Calculated properties

Ru self-adatom on Ru(0001) with 25 at.% Pd in the outermost layer by r²SCAN+rVV10 (remark: the added element's arrangement is assumed) -> nearest-neighbour distance to Ru at the preferred adsorption site 2.35 Å, vertical adatom height in the most favourable adsorption site, referenced to the clean surface's outermost atom 1.45 Å, Bader charge in the most favourable adsorption site -0.04 e, abs(μ_spin) on the adatom (Hirshfeld, lowest site) 0.00 μ_B